DFT results

According to HISS, the H-decorated N dangling bond at an Si–N–Si site close to the Si3N4-on-Si(001) interface (0.1 Å into the a-Si3N4 from interface 2) (remark: one site in one model; a lower structure may be missing; not checked against measurements) has a reaction energy ΔE for passivation with a reservoir of H2 molecules (Fermi level in the middle of the silicon band gap, negative when exothermic) of -2.16 eV.
At the HISS level, C on N's site with added H near the interface of pseudomorphic Al0.25Ga0.75N on GaN(0001) (Al0.25Ga0.75N/GaN interface 1, gallium-polar (0001) orientation of the GaN, 4.2 Å into the GaN) (remark: one site in one model; not checked against measurements) shows a reaction energy ΔE of passivation by atom exchange with H2 molecules, for a Fermi level in the middle of the GaN band gap (ΔE < 0 if exothermic) of -0.27 eV.
According to HSE06 hybrid DFT, an O vacancy with added 2 H near the interface of amorphous SiO2 on amorphous InGaZnO4 (model 2) (1.2 Å into the amorphous InGaZnO4 from interface 1) (remark: one site in one model; the defect moves or rebonds away from this site; an unsure charge correction; a lower structure may be missing; the passivant doesn't stay bonded at the defect; not checked against measurements) has a passivation reaction energy at the midgap Fermi level of amorphous InGaZnO4, chemical potential set by H2 molecules (negative if exothermic) of -2.95 eV.
At the r2SCAN meta-GGA level, a Si dangling bond (backed by three Si, a centre of the Pb family) with added H near the interface of interface between SiO2 and Si(001) in model 2 (in the silicon, 1.3 Å away from interface 2) (remark: one site in one model; a lower structure may be missing; the same calculation in HSE06 missed its lab check) shows a reaction energy ΔE for passivation with a reservoir of H2 molecules (Fermi level in the middle of the silicon band gap, negative when exothermic) of -1.08 eV.
At the r2SCAN meta-GGA level, Au_Si with additional H near the interface of HfO2/SiO2 on strained Si0.75Ge0.25(001) (strained to Si) (3.0 Å beneath interface 1 in Si0.75Ge0.25, upper (001) Si0.75Ge0.25–SiO2 interface) (remark: one site in one model; not checked against measurements) shows a reaction energy ΔE of passivation by atom exchange with H2 molecules, for a Fermi level in the middle of the Si0.75Ge0.25 band gap (ΔE < 0 if exothermic) of 0.34 eV.
At the HISS level, a Si dangling bond (backed by two Si and one Ge, a model of the Pb1 centre) with added H near the interface of SiO2 on Si0.5Ge0.5(001) strained to Si (1.0 Å into the Si0.5Ge0.5 from interface 1) (remark: one site in one model; a lower structure may be missing; the same calculation in HSE06 missed its lab check) shows a reaction energy ΔE of passivation by atom exchange with H2 molecules, for a Fermi level in the middle of the Si0.5Ge0.5 band gap (ΔE < 0 if exothermic) of -1.13 eV.
According to HSE06 hybrid DFT, an O vacancy with added 2 H near the interface of orthorhombic Hf0.5Zr0.5O2(100) on amorphous Al2O3 (0.0 Å into the amorphous Al2O3 from interface 1) (remark: one site in one model; a lower structure may be missing; the passivant doesn't stay bonded at the defect; a nearby site is lower; a lower state of another sort isn't counted; its depth differs with its charge; not checked against measurements) has a reaction energy of passivation, atoms exchanged with H2 molecules (negative if exothermic), EF at gap center of orthorhombic Hf0.5Zr0.5O2 of -0.53 eV.
According to HSE06 hybrid DFT, an N dangling bond (backed by two Si) with added H near the interface of SiO2 on Si3N4 (model 2) (1.6 Å into the a-Si3N4 from interface 2) (remark: one site in one model; a lower structure may be missing; not checked against measurements) has a passivation reaction energy at the midgap Fermi level of amorphous Si3N4, chemical potential set by H2 molecules (negative if exothermic) of -1.54 eV.